[r2SCAN meta-GGA] underdense amorphous InGaZnO4 of density 4.75 g/cm³, In atom (bonded to 5 O; 3.41 Å from the defect) at an O vacancy (charge +2; the missing O was bonded to 2 In and 1 Ga; nearest metals Ga at 1.7 Å, In at 2.5 Å, In at 2.7 Å, Zn at 3.1 Å and In at 3.4 Å) (remark: not checked against measurements; a learned potential made the glass; without the cell's charged background, about 0.2 eV higher per unit of positive charge; with the core hole its sign may differ): ΔE_B(In 1s, initial state) with respect to the pristine-film In average = 0.35 eV, change in the atom's initial-state In 1s binding energy on introducing the defect = 0.31 eV